Simulation summary

When initially bare Ge(100), with buckled dimers (p(2×2)), after adsorbing 4.7 Cl per nm² (1.28 nm² cell) is calculated with r2SCAN+rVV10 (remark: from a provisional projection), the Cl-Ge ICOHP (avg.), added Cl attached to 1 Ge is -6.46 eV and the average Cl–Ge ICOBI of added Cl atoms coordinated to 1 Ge is 0.90.